* Ba2MnFeO6 (space group P4/mmm): PET-OMat-S (machine-learned potential) K0 114 GPa
* Mg2SrCO (space group #156), -2.4% biaxial strain in the (10-10) plane, other dimensions held: SevenNet-0 (machine-learned potential) (remark: without LO-TO splitting) highest-frequency Γ mode without LO–TO splitting 558 cm^-1
* TiY2SiO7 (space group #8): r2SCAN average of the 4 shortest interatomic distances from the Ti site 1.812 Å
* NiTi3Si8 (space group #65): PET-OMat-S (machine-learned potential) arithmetic mean of the Voigt and Reuss shear moduli 79.67 GPa, E_Hill 195.8 GPa, polycrystalline Poisson's ratio ν (Hill average) 0.229, aggregate compressional wave velocity VP 7.767 km s⁻¹, speed of sound (shear waves, polycrystal) 4.604 km s⁻¹, ΘD (elastic) 606.0 K